crystal; symmetry; system; method; elastic constant C44 [GPa]
tetragonal Ba₂TiSnO₆; P4/mmm; using the Sr₂TiSnO₆ cell parameters; MACE-MPA-0 (machine-learned potential); 110.0